{"formula": "Y2OS2", "sg": "P21/c", "case": "(001) surface, 10.1 Å film", "xc": "DFT (PBEsol)", "calculated lowest direct band-gap energy E_dir [eV]": 2.596}
{"formula": "orthorhombic Cs1 Ga1 Hg2 Te4(001)", "sg": "No. 23", "case": "18.9 Å film", "xc": "HSEsol", "calculated lowest direct band-gap energy E_dir [eV]": 2.103}
{"formula": "monoclinic Ga2 In1 Se1 Te2", "sg": "No. 8", "case": "nanosheet, 1 layer", "xc": "PBEsol+D3", "calculated lowest direct band-gap energy E_dir [eV]": 1.408}
{"formula": "Ba2Ag2AsSb", "sg": "P-6m2", "case": "(11-20) surface, 9.4 Å film", "xc": "r2SCAN+D3(BJ)-ATM", "calculated lowest direct band-gap energy E_dir [eV]": 0.772}
{"formula": "YSiTe3", "sg": "P-31m", "case": "sheet, 1 layer", "xc": "HISS", "calculated lowest direct band-gap energy E_dir [eV]": 2.136, "hole conductivity effective mass (directional harmonic mean) [mₑ]": 0.249}
{"formula": "tetragonal Al2 Bi1 Sb1(110)", "sg": "No. 122", "case": "13.3 Å film", "xc": "sX-LDA", "calculated lowest direct band-gap energy E_dir [eV]": 1.229}
{"formula": "monoclinic Al1 B5 N6", "sg": "No. 5", "xc": "HISS", "calculated lowest direct band-gap energy E_dir [eV]": 5.862}
{"formula": "monoclinic Mg1 S1 Se3 Zn3(010)", "sg": "No. 8", "case": "8.0 Å film", "xc": "DFT (PBEsol)", "calculated lowest direct band-gap energy E_dir [eV]": 2.362}
{"formula": "Cl1 Cs2 H1 O1", "case": "(010)-oriented slab, about 9 Å thick (on the ordered crystal's own axes)", "xc": "DFT-LDA", "calculated lowest direct band-gap energy E_dir [eV]": 3.212}
{"formula": "trigonal Br1 Cl2 Cs3(10-10)", "sg": "No. 164", "case": "8.6 Å film", "xc": "HSE06@PBE", "calculated lowest direct band-gap energy E_dir [eV]": 4.678}
{"formula": "Ga2AlNP2", "sg": "I-4m2", "xc": "hybrid DFT (HSE06)", "calculated lowest direct band-gap energy E_dir [eV]": 1.450}
{"formula": "orthorhombic Cl3 Cs1 Pd1(010)", "sg": "No. 72", "case": "13.6 Å film", "xc": "HSE12+SOC", "calculated lowest direct band-gap energy E_dir [eV]": 3.776}
{"formula": "hexagonal In2 Se1 Te1", "sg": "No. 186", "xc": "DFT-LDA", "calculated lowest direct band-gap energy E_dir [eV]": 0.205}
{"formula": "orthorhombic Ga1 In2 Sb3(010)", "sg": "No. 44", "case": "6.8 Å film", "xc": "DFT (r2SCAN)", "calculated lowest direct band-gap energy E_dir [eV]": 0.625}
{"formula": "Cd1 Sb2 Si1", "case": "(110)-oriented slab, about 9 Å thick (on the ordered crystal's own axes), with Bi for the outermost Sb", "xc": "hybrid DFT (HSE06)", "calculated lowest direct band-gap energy E_dir [eV]": 0.796}
{"formula": "orthorhombic Ag2 As1 S4 Tl1(001)", "sg": "No. 23", "case": "12.1 Å film", "xc": "HISS", "calculated lowest direct band-gap energy E_dir [eV]": 2.762}
{"formula": "InGa2Al2N5", "sg": "I4mm", "case": "(110) surface, 8.6 Å film", "xc": "hybrid DFT (HSE06)", "calculated lowest direct band-gap energy E_dir [eV]": 2.257}
{"formula": "monoclinic Bi2 S3 Sb2 Te3", "sg": "No. 10", "case": "nanosheet, 1 layer", "xc": "HISS", "calculated lowest direct band-gap energy E_dir [eV]": 0.831}
{"formula": "monoclinic Al2 S2 Se1", "sg": "No. 12", "case": "nanosheet, 1 layer", "xc": "r2SCAN+D4", "calculated lowest direct band-gap energy E_dir [eV]": 3.303}
{"formula": "monoclinic strontium sulfite", "sg": "No. 11", "xc": "DFT-LDA", "calculated lowest direct band-gap energy E_dir [eV]": 4.371}
{"formula": "orthorhombic O3 Sr1", "sg": "No. 41", "xc": "hybrid DFT (HSE06)", "calculated lowest direct band-gap energy E_dir [eV]": 4.537, "hole conductivity effective mass (directional harmonic mean) [mₑ]": 2.113}
{"formula": "monoclinic S1 Se1 Sn1", "sg": "No. 12", "xc": "HSEsol", "calculated lowest direct band-gap energy E_dir [eV]": 1.660}
{"formula": "tetragonal Be1 Cu2 I4(101)", "sg": "No. 121", "case": "10.5 Å film", "xc": "WC", "calculated lowest direct band-gap energy E_dir [eV]": 2.473}
{"formula": "monoclinic cesium ozonide(001)", "sg": "No. 14", "case": "7.7 Å film", "xc": "rVV10", "remark": "doubtful: the cells may differ in a second way, such as a distortion that only some of them made, so their differences needn't come from the stated change", "calculated lowest direct band-gap energy E_dir [eV]": 0.682}
{"formula": "tetragonal cadmium selenide", "sg": "No. 136", "xc": "HISS", "calculated lowest direct band-gap energy E_dir [eV]": 2.046, "experimental value": "CdSe (P63mc): band gap 1.75 eV (n-type)"}
{"formula": "trigonal Br1 Po1 Sb1", "sg": "No. 156", "case": "nanosheet, 1 layer", "xc": "HSE06+D3(BJ)", "calculated lowest direct band-gap energy E_dir [eV]": 2.073}
{"formula": "tetragonal F3 Li2 Rb1(100)", "sg": "No. 139", "case": "9.6 Å film", "xc": "hybrid DFT (HSE06)", "calculated lowest direct band-gap energy E_dir [eV]": 7.572}
{"formula": "Hf2S3Se", "sg": "Pm", "case": "sheet, 3 layers", "xc": "GW (G0W0@r2SCAN)", "calculated lowest direct band-gap energy E_dir [eV]": 2.037}
{"formula": "rhombohedral Cd2 Hg1 Mg1 Te4(11-20)", "sg": "No. 160", "case": "4.6 Å film", "xc": "HISS", "calculated lowest direct band-gap energy E_dir [eV]": 2.938}
{"formula": "SrBiO2Br", "sg": "P21/m", "case": "(010) surface, 8.5 Å film", "xc": "hybrid DFT (HSE06)", "calculated lowest direct band-gap energy E_dir [eV]": 4.282}
{"formula": "Cd2SeTe", "sg": "Pmc21", "case": "(110) surface, 11.5 Å film", "xc": "hybrid DFT (HSE06)", "calculated lowest direct band-gap energy E_dir [eV]": 1.987}
{"formula": "tetragonal Ca1 Mg1 P4 Si2(100)", "sg": "No. 82", "case": "15.8 Å film", "xc": "DFT-LDA", "calculated lowest direct band-gap energy E_dir [eV]": 0.834}